{"compound": "the gas-phase dissociation Cu(acac)(N2)⁻ → Cu(acac)⁻ + N2", "system": "acac: acetylacetonato", "method": "ωB97M-V//ωB97X-D3(BJ)", "remark": "not checked against measurements; the ion is at best metastable", "fragmentation energy at 0 K [eV]": 0.14}
{"compound": "gas-phase fragmentation of the GeH2Cl⁻ anion to GeH2⁻ and atomic chlorine", "method": "ωB97M-V//ωB97X-D3(BJ)", "remark": "not checked against measurements", "fragmentation energy at 0 K [eV]": 4.30}